{"formula": "GaAl3P3Sb", "sg": "Cm", "xc": "HSE06", "shortest Ga–neighbor distance in the first coordination shell [Å]": 2.430, "maximum distance from Ga to its first-shell neighbors [Å]": 2.451}
{"formula": "In3GaP2Sb2", "sg": "C2", "xc": "r2SCAN", "shortest Ga–neighbor distance in the first coordination shell [Å]": 2.392, "maximum distance from Ga to its first-shell neighbors [Å]": 2.660}
{"formula": "Ca3AlGa2Si2NbO14", "sg": "C2", "xc": "r2SCAN", "shortest Ga–neighbor distance in the first coordination shell [Å]": 1.830, "maximum distance from Ga to its first-shell neighbors [Å]": 1.858}
{"formula": "monoclinic ordered CuGaS0.5Te1.5", "sg": "C2, No. 5", "xc": "HSE06", "shortest Ga–neighbor distance in the first coordination shell [Å]": 2.347, "maximum distance from Ga to its first-shell neighbors [Å]": 2.643}
{"formula": "monoclinic V3Zn6Al2Ga", "sg": "C2/m, No. 12", "xc": "r2SCAN", "shortest Ga–neighbor distance in the first coordination shell [Å]": 2.650, "maximum distance from Ga to its first-shell neighbors [Å]": 2.713}
{"formula": "CsGaSe2", "sg": "C2/c", "xc": "r2SCAN", "shortest Ga–neighbor distance in the first coordination shell [Å]": 2.420, "maximum distance from Ga to its first-shell neighbors [Å]": 2.420}
{"formula": "ScGaN2", "sg": "P2/m", "xc": "HSE06", "shortest Ga–neighbor distance in the first coordination shell [Å]": 2.115, "maximum distance from Ga to its first-shell neighbors [Å]": 2.211}
{"formula": "monoclinic InGaSe2Te", "sg": "Cm, No. 8", "xc": "r2SCAN+D3(BJ)", "shortest Ga–neighbor distance in the first coordination shell [Å]": 2.328, "maximum distance from Ga to its first-shell neighbors [Å]": 2.644}